First-principles data

[HSE06] ZrS2 (zirconium sulfide) (Pca2_1): computed smallest direct gap = 2.010 eV
[HSE06] Sr2BeP2 (strontium beryllium phosphide) (Cmc2_1) (remark: doubtful): computed smallest direct gap = 1.293 eV
[HSE06] zinc-blende ZnS (F-43m), (111) plane strained biaxially by +1%: computed smallest direct gap = 3.267 eV; vs experiment: unstrained ZnS (sphalerite, F-43m): band gap = 3.6 eV
[TPSS] RbNaCdS2 (rubidium sodium cadmium sulfide) (I-4m2): computed smallest direct gap = 1.727 eV
[SOGGA11-X] InVO4 (Cmcm), +2.25% shear strain between [010] and [001]: computed smallest direct gap = 7.028 eV
[HSE06] Sr3SeO6 (R-3), lattice parameters set to Ba3SeO6 values: computed smallest direct gap = 3.876 eV
[GFN1-xTB (tight binding)] Si7Ge (I-42m): computed smallest direct gap = 0.488 eV
[rSCAN] In2MgGeN4 (Pm): computed smallest direct gap = 0.684 eV